First-principles data

With PBE, we obtain for orthorhombic Br₃Cs₂I₃Sn (space group Fmm2) ((100) in-plane biaxial strain of +2.4%) a longest center-to-vertex distance in the Br coordination polyhedron of 2.684 Å and a perpendicular strain ε⊥ along the (100) normal of -2.661 %.